First-principles data

Q: What does PBEsol give for HfPd2Te6 in R-3?
A: The E_form is -0.39 eV per atom.

Q: What does vdW-DF3-opt1 give for Nb3Te in Pm-3n?
A: The mean atomic volume is 18.1 Å³/atom.